Computed values

According to optB86b-vdW, MoV4Zr [F-43m] has a density of states within about 0.4 eV of the Fermi level of 1.315 states/eV per atom. According to r²SCAN, bismuth replacing niobium (Bi_Nb) in SnNbK2O6 [Fm-3m] (1 in every 4 substituted) has a density of states within about 0.4 eV of the Fermi level of 0.498 states/eV per atom. At the LDA level, a palladium substitutional (Pd_Fe) in bcc Fe (doped with 12.5% palladium) shows a density of states within about 0.4 eV of the Fermi level of 0.998 states/eV per atom, a spin polarisation near the Fermi level of -4.34 %, a net spin moment of the cell of 17.35 μB and a largest spin moment on one atom of 2.485 μB. According to LDA, Ca3Mg2Al [P2/m] has a density of states within about 0.4 eV of the Fermi level of 0.723 states/eV per atom.